Simulation summary

Task: estimate the r²SCAN+U result for TiNb₄O₅ (space group P4/m).
Answer: ΔHf -2.36 eV atom⁻¹

Task: estimate the r2SCAN result for YSnRuO₆ (space group Pna2₁).
Answer: ΔHf -2.14 eV atom⁻¹